Formula, Case, Theory, Remark, Segregation energy relative to the middle of the film (negative = favorable) [eV per Y]
(10-10) slab in vacuum with 6 cation layers cleaved from bulk wurtzite AlN (space group P6_3mc), "1 Y_Al in a bare 3×2 cell of 92 Å², dopants in the first subsurface cation layer", one-shot HSE06 on r2SCAN+rVV10 orbitals and geometries, the same calculation in r2SCAN+rVV10 missed its lab check, -0.344
"freestanding (111)-oriented Hf0.5Zr0.5O2 thin film 6 cation layers thick, cut from the ferroelectric orthorhombic Pca2_1 phase", "polar axis c, Hf and Zr in alternate planes, with 1 × (OH⁻ added on the positive face and H⁺ added on the negative face), doped with 2 Y for Hf and 1 O vacancy per 45 Å² cell, dopants in the outermost cation layer at the polarization's negative face", one-shot HSE06 on r2SCAN+rVV10 orbitals and geometries, the same calculation in r2SCAN+rVV10 missed its lab check; includes a lasting rearrangement of the host; the doped film is only metastable with the dopants in the middle, -0.755
"freestanding (010)-oriented HfO2 thin film 6 cation layers thick, cut from the ferroelectric orthorhombic Pca2_1 phase", "polar axis c, 2×1 cell, bare, doped with 2 Y for Hf and 1 O vacancy per 53 Å² cell, dopants in the second cation layer at the face with the higher vacuum level before doping", PBEsol on r2SCAN+rVV10 geometries, the same calculation in r2SCAN+rVV10 missed its lab check; includes the doped film's leaving its phase with the dopants in the middle, 0.251
a free-standing (001) film of 6 cation layers cut from monoclinic (P21/c) ZrO2, "2×1 cell, bare, doped with 1 Y for Zr and 1 interstitial H per 54 Å² cell, dopants in the second cation layer", one-shot HSE06 on r2SCAN+rVV10 orbitals and geometries, the same calculation in r2SCAN+rVV10 missed its lab check, -0.736